trigonal titanium tantalum aluminum carbide (Ti$_{3}$TaAl$_{2}$C$_{2}$) [P3m1]
functional: DFT-PBEsol
average DOS within approximately ±0.2 eV of the Fermi level: 0.368 states/eV per atom